With DFT-r2SCAN, we obtain for Ni5 Rh4 (I4/mmm) a saturation magnetisation μ_0M_s of 0.87 T and a spin polarisation at the Fermi level of -38 %.

With r²SCAN+rVV10, we obtain for In1 Pd5 Se2 (I4/mmm) a bulk resistivity times mean free path along the axis where the product is largest of 58.5 ×10⁻¹⁶ Ω m².